{"formula": "monoclinic HfNb8", "sg": "C2/m", "xc": "r2SCAN", "width of hyperbolic range [eV]": 0.00, "mean interband ε2 from 800 to 2500 nm": 45}
{"formula": "tetragonal CuPd3", "sg": "I4/mmm", "xc": "r2SCAN", "width of hyperbolic range [eV]": 0.00, "mean interband ε2 from 800 to 2500 nm": 59}